Computed values

| compound | space group | method | electron density of states mass [m_e] | effective density of conduction states at 300 K [per cm³] | distance to the next conduction band [eV] | hole mass [m_e] | hole density of states mass [m_e] | effective density of valence states at 300 K [per cm³] |
|---|---|---|---|---|---|---|---|---|
| C12H15NO8S | P21 | r²SCAN+rVV10 | 20 | 2.2e+21 | 0.00 | 24 | 14 | 1.2e+21 |
| K6IBr3Cl2 | C2/m | r²SCAN+rVV10 | 0.39 | 6.2e+18 | 1.79 | 3.5 | 3.3 | 1.5e+20 |